{"formula": "gaseous CFBr2I", "case": "name: dibromofluoroiodomethane", "xc": "CCSD(T)//ωB97X-D3(BJ)", "vertical ionisation energy (VIE) [eV]": 9.84, "adiabatic ionisation potential (AIP) [eV]": 9.73}
{"formula": "Ga dangling bond back-bonded to three N atoms near the interface of SiO2 on the polar faces of GaN", "case": "at a depth of 0.7 Å in GaN, measured from interface 1 between its Ga face (0001) and SiO2", "xc": "HISS", "remark": "one site in one model; the same calculation in HSE06 failed its lab check on Si and SiC", "disproportionation energy U_eff for 2 D^q → D^(q+1) + D^(q−1), q = 0 [eV]": 0.93}
{"formula": "a-In-Zn-O (cation ratio In:Zn = 1:1)", "case": "O atom (neighbours Zn at 2.00 Å (which has 3 O), Zn at 2.02 Å (5 O), In at 2.06 Å (5 O), In at 2.14 Å (5 O); 2.75 Å from the defect) at an O vacancy holding one H (charge +1; as H on metal; the missing O was bonded to 3 In and 1 Zn; nearest metals Zn at 1.9 Å, In at 2.2 Å, In at 2.6 Å, In at 2.7 Å and Zn at 2.7 Å)", "xc": "r2SCAN meta-GGA", "remark": "such values missed their lab check; a learned potential made the glass", "¹⁷O quadrupole coupling constant (C_Q) [MHz]": -2.37, "electric field gradient asymmetry parameter": 0.82}
{"formula": "amorphous SiO2 surface with 1.4 free OH/nm²", "case": "etch step (*O)3Si(OH) + HF(g) + HF(g) → (*O)2SiF(OH) + *OH + HF(g) (HF breaking the Si-O back bond, with a second HF as the proton's relay), initial d(Si-O) = 1.62, 1.64, 1.64, 1.66 Å at the reacting Si, 1.66 Å bond broken, cell area 1.45 nm²", "xc": "r2SCAN+rVV10", "remark": "one patch of a glass that a learned potential made; one site of one small amorphous model; the surface is metastable, as it has a lower form", "ZPE contribution to E_coads of both molecules before reaction [eV]": 0.18}
{"formula": "aqueous cleavage of the Si-Sb bond of SiH2(OH)-SbH2 (a cluster model of antimony-doped silicon) by F⁻", "case": "3 added explicit waters, c(etchant) = 1 mol/L, along the associative path", "xc": "r2SCAN-D4/SMD//B3LYP-D4", "remark": "this method missed its lab check", "ΔG of the reactant complex vs. separated reactants (25 °C) [kJ/mol]": 15.1, "ΔG_TS1 relative to the sum of the isolated reactants (Si–F bond making, T = 25 °C) [kJ/mol]": 41.8, "ΔG(INT1, adduct) at 25 °C relative to separated reactants [kJ/mol]": 15.1, "Gibbs energy of the Si–Sb cleavage transition state (TS2) at 25 °C measured from the reactants at infinite separation [kJ/mol]": 27.8, "ΔG of the second intermediate vs. separated reactants (bond broken, new group bound to the center, 25 °C) [kJ/mol]": 4.6, "Gibbs free energy of TS3 (H transfer) relative to the separated reactants at 25 °C [kJ/mol]": 10.1}
{"formula": "a-InGaZnO4", "case": "Zn atom (bonded to 4 O; to 5 O without the defect; 2.32 Å from the defect) at an O vacancy (charge +2; the missing O was bonded to 3 In and 1 Zn; nearest metals In at 2.2 Å, Zn at 2.3 Å, In at 2.4 Å, In at 2.6 Å and Ga at 3.1 Å)", "xc": "r2SCAN meta-GGA", "remark": "not checked against measurements; a learned potential made the glass; without the cell's charged background, about 0.2 eV higher per unit of positive charge; with the core hole its sign may differ", "Zn 1s binding energy shift without final-state effects, relative to the Zn average in the defect-free film [eV]": 0.52, "change in the atom's initial-state Zn 1s binding energy on introducing the defect [eV]": 0.60}
{"formula": "gaseous TiCl3(NEtMe)", "case": "name: trichloro(ethylmethylamido)titanium", "xc": "ωB97M-V without VV10//ωB97X-D3(BJ)", "remark": "not checked against measurements", "isotropic static electronic polarizability [Å³]": 18.9}
{"formula": "gaseous SiHCl2", "case": "name: dichlorosilyl radical", "xc": "r2SCAN-D4//ωB97X-D3(BJ)", "remark": "this method's mean absolute error is over its lab check's limit", "electron affinity E(optimized neutral) − E(optimized anion) [eV]": 2.13}
{"formula": "the gas-phase dissociation SiH3(OtBu)⁺ → SiH2(OtBu) + H⁺", "xc": "ωB97M-V//ωB97X-D3(BJ)", "remark": "not checked against measurements", "dissociation energy (T = 0 K) [eV]": 7.90}
{"formula": "O absorbed interstitially just under the (111) surface of Rh", "case": "O adlayer at 10.6 at./nm² (6 at./cell), most weakly held atom buried at its energetically preferred site 2.15–4.3 Å down, rest of the layer still on the surface", "xc": "rev-vdW-DF2", "vertical position of O above the clean surface's outermost atoms [angstrom]": -3.57, "O–Rh nearest-neighbour distance [angstrom]": 1.92, "shortest distance from this oxygen atom to another oxygen atom of the layer [angstrom]": 5.31, "AIM atomic charge q_O [e]": -0.81}
{"formula": "amorphous In-Ga-Zn-O (In:Ga:Zn = 4:2:3)", "case": "O atom (bonded to 3 In; 3.04 Å from the defect) at interstitial H (charge -1; as a hydroxyl; nearest metals In at 2.6 Å, In at 2.7 Å, In at 3.0 Å, Zn at 3.0 Å and In at 3.2 Å)", "xc": "LAK on r2SCAN geometries", "remark": "such values missed their lab check; a learned potential made the glass; metals trap two of the electrons, and in HSE06 such forms are almost never as stable as charge +1", "¹⁷O quadrupole coupling constant (C_Q) [MHz]": 5.19}
{"formula": "the aqueous oxidation of the Ge-Si bond of GeH(SiH3)(OH)-SiH3 (a cluster model of SiGe) by HO2⁻", "case": "3 further explicit waters, etchant at 1 mol/L, an alternative to the lowest path found, multistep oxidation", "xc": "ωB97M-V/SMD//B3LYP-D4", "remark": "this method missed its lab check; the vibrations don't confirm a saddle; ωB97M-V's barriers for Ge and SiGe are far above those from measured etch rates", "Gibbs free energy barrier at 25 °C (largest rise from the reactants or any preceding minimum) [kJ/mol]": 37.5}
{"formula": "amorphous In-Ga-Zn oxide (In:Ga:Zn = 10:1:1)", "case": "O atom (bonded to 3 In and 1 Ga; 3.06 Å from the defect) at an O vacancy (charge 0; the missing O was bonded to 2 In and 1 Ga; nearest metals Ga at 1.8 Å, In at 2.1 Å, In at 2.6 Å, In at 3.1 Å and In at 3.2 Å)", "xc": "r2SCAN meta-GGA", "remark": "not checked against measurements; a learned potential made the glass; it may ionize in a larger cell; with the core hole its sign may differ", "O 1s binding energy shift without final-state effects, relative to the O average in the defect-free film [eV]": 0.33, "change in the atom's initial-state O 1s binding energy on introducing the defect [eV]": 0.10}
{"formula": "cubic cadmium(II) telluride", "case": "hydrogen interstitial defect (H_i), charge -1, C2v symmetry, local vibrational mode: the 2nd highest of 3", "xc": "r2SCAN meta-GGA", "H→D isotope shift of the defect's harmonic vibrational frequency [cm⁻¹]": -257.8, "ratio of harmonic wavenumbers before and after replacing the H atom in the defect with deuterium": 1.408}
{"formula": "CH4 adsorbate on a Mo/Si-terminated (110) slab of tetragonal MoSi2", "xc": "rev-vdW-DF2", "remark": "this method missed its lab check on binding energies", "adsorption free energy in the harmonic approximation at 200 °C and 10 Pa [eV]": 0.67, "adsorption free energy in the harmonic approximation at 300 °C and 10 Pa [eV]": 0.85, "adsorption free energy in the harmonic approximation at 400 °C and 10 Pa [eV]": 1.02}
{"formula": "Ag_5 cluster supported on a MoS2 monolayer", "case": "no chemical reaction with the support", "xc": "r2SCAN+rVV10", "remark": "this method missed its lab check; the program warned about an electronic state; the flat form isn't level", "energy of the heaped or upright form less the flat-lying form [eV]": -0.03}
{"formula": "aluminium oxide", "case": "recoiling O atom, corundum structure, PKA coordinated by 4 Al, 190-atom supercell at 0 K, recoil direction about 3° off one of its bonds, toward that neighbor, 3° from the direction to a bonded neighbor, 120° from the c axis, impact parameter 0.1 Å with the Al atom 1.9 Å ahead, single trajectory, PKA energy 42.8 eV", "xc": "r2SCAN meta-GGA", "remark": "not checked against measurements", "stored energy of the relaxed damage [eV]": 6.00}
{"formula": "gaseous V(NH2)2", "case": "name: diamidovanadium", "xc": "ωB97M-V//ωB97X-D3(BJ)", "remark": "not checked against measurements; a ground state's spin is unsure; the ion may have a lower form", "electron affinity E(optimized neutral) − E(optimized anion) [eV]": 0.23, "anion vertical electron detachment energy (VEDE) [eV]": 0.54}
{"formula": "exchange reaction NbCl5(g) + AlH(CH3)2(g) → NbHCl4(g) + Al(CH3)2Cl(g)", "xc": "ωB97M-V//ωB97X-D3(BJ)", "remark": "not checked against measurements", "enthalpy change at 298 K from the separated reactants to the singlet activated complex of step 2 of 2 [kJ/mol]": -119.2}
{"formula": "monoclinic hafnium dioxide", "sg": "P21/c, no. 14", "case": "indium-on-hafnium substitution (InHf), charge +1, spin 1, about C1 symmetry, nucleus: O with 3 Hf at 2.04 to 2.16 Å, 2.65 Å from the atom with the most spin", "xc": "r2SCAN on HSE06 geometries", "remark": "a lower, rearranged state exists", "¹⁷O quadrupolar coupling constant C_Q [MHz]": -1.97, "net spin within the atom's Voronoi cell [electrons]": 0.114}
{"formula": "O vacancy in amorphous In–Zn–O with a cation ratio In:Zn of 1:3", "case": "N = 153 atoms, sample 5, E_F − E_CBM = 0, with respect to ½O2", "xc": "HISS", "remark": "a learned potential made the glass; not checked against measurements", "ΔE_f(min) + ΔE_m(long-range) for charge state +2 [eV]": 4.53}
{"formula": "layered hexagonal Al0.75Sc0.25N doped with 16.7 cat% Ga, held flat", "case": "ε_xx = ε_yy = -3% referred to the wurtzite phase's (0001) plane, one SQS realization, Al28Sc12Ga8N48", "xc": "DFT (PBEsol)", "remark": "not checked against measurements", "lattice constant a [angstrom]": 3.135, "unit-cell parameter c [angstrom]": 4.758}
{"formula": "sinoite (disilicon dinitride oxide)", "case": "arsenic-on-oxygen substitution (AsO)", "xc": "DD-RSH-CAM", "remark": "a further charge may be stable; this method missed its lab check", "highest stable charge state [e]": 3, "lowest stable charge state [e]": -1}
{"formula": "the reaction CH3CH2CH3* → CH3CH2CH2* + H* on N-terminated ε-TaN(10-11)", "xc": "optB88-vdW//rev-vdW-DF2", "remark": "not checked against measurements", "reaction energy for separately adsorbed reactants and products [eV]": -0.92}
{"formula": "gamma2-CoZn13", "xc": "optB88-vdW//rev-vdW-DF2", "remark": "not checked against measurements", "ΔG_f(200 °C), harmonic approximation [eV atom⁻¹]": -0.039, "ΔG_f(300 °C), harmonic approximation [eV atom⁻¹]": -0.037, "ΔG_f(400 °C), harmonic approximation [eV atom⁻¹]": -0.035}
{"formula": "LaPt4Ge12", "sg": "Im-3, no. 204", "case": "geometry optimized at the r²SCAN level", "xc": "r2SCAN+SOC", "ρ₀ × λ, isotropic constant electron mean free path [×10⁻¹⁶ Ω m²]": 20.4}
{"formula": "[Cr(H2O)6]²⁺(aq)", "case": "octahedral geometry, quintet state", "xc": "ωB97M-V/SMD//B3LYP-D4 with 12 explicit outer waters", "average summed intrinsic atomic orbital charge of the outer-sphere waters [e]": 0.55}
{"formula": "carbon", "sg": "Fd-3m, no. 227", "case": "nitrogen interstitial defect (N_i), charge 0, spin 1/2, about C2v symmetry, nucleus: C with 1 N at 1.27 Å and 2 C at 1.42 Å, with the most spin", "xc": "r2SCAN on HSE06 geometries", "net spin within the atom's Voronoi cell [electrons]": 0.685}
{"formula": "gas-phase reaction CoCp(CO) + cyclo[NHSiH2NHSiH2] → CoH(cyclo[NSiH2NHSiH2])Cp(CO)", "case": "second reactant: a molecular model of a silazane ring of two Si; surface modeled: silicon nitride", "xc": "PBE0-D3(BJ)//ωB97X-D3(BJ)", "remark": "not checked against measurements; a structure keeps a stray imaginary mode", "activation enthalpy at 298 K relative to the separated reactants on the triplet surface [kJ/mol]": 118.8}
{"formula": "surface-bound CH3C on the mixed Co/Si-terminated (100) plane of CoSi", "case": "surface cell area 1.17 nm²", "xc": "rev-vdW-DF2", "remark": "not checked against measurements", "E_form per adsorbate (mean, 0.9 nm⁻², reference states CH4(g), H2(g)) [eV]": 1.81, "E_form per adsorbate (mean, 2.6 nm⁻², reference states CH4(g), H2(g)) [eV]": 1.76, "E_form per adsorbate (mean, 4.3 nm⁻², reference states CH4(g), H2(g)) [eV]": 1.88, "E_form per adsorbate (mean, 5.1 nm⁻², reference states CH4(g), H2(g)) [eV]": 1.90, "E_form per adsorbate (mean, 6.0 nm⁻², reference states CH4(g), H2(g)) [eV]": 2.09, "E_form per adsorbate (mean, 6.8 nm⁻², reference states CH4(g), H2(g)) [eV]": 2.20}
{"formula": "H* on EtCp-precovered Ir(111) (2.5 EtCp/nm²)", "case": "surface cell area 1.61 nm²", "xc": "RPBE//rev-vdW-DF2", "remark": "the same calculation in rev-vdW-DF2 missed its lab check on clean surfaces; the clean surface's cell may differ in width", "ΔΔE_ads vs. clean surface (positive = weaker binding) [eV]": 0.14}
{"formula": "a-Ga2O3", "case": "Ga atom (bonded to 5 O; 3.22 Å from the defect) at an O vacancy holding two H (charge +2; as one H on metal and a hydroxyl; the missing O was bonded to 3 Ga; nearest metals Ga at 1.8 Å, Ga at 1.9 Å, Ga at 2.2 Å, Ga at 2.8 Å and Ga at 2.9 Å)", "xc": "HSE06 on r2SCAN geometries", "remark": "such values missed their lab check; a learned potential made the glass", "⁷¹Ga quadrupolar coupling constant C_Q [MHz]": -8.3}